Simulation summary

| compound | symmetry | case | functional | result |
|---|---|---|---|---|
| AlCoMoTi | F-43m | Fe dopant on a Mo site (Fe_{Mo}), 1 in 8 | PBEsol | density of states within about 0.4 eV of the Fermi level 1.192 states/eV per atom; spin polarisation near the Fermi level -2.10 %; net spin moment of the cell 20.89 μB; largest spin moment on one atom 2.114 μB |
| PtRhSi2Y | I-4m2 | - | BEEF-vdW | density of states within about 0.4 eV of the Fermi level 0.530 states/eV per atom |